Computed values

According to DFT-r2SCAN, ZnCdHg4S2Se4 in Cm has an energy of mixing from CdHg2SSe2 and ZnHg2SSe2 in the Cmc21 structure of 2.497 meV/atom.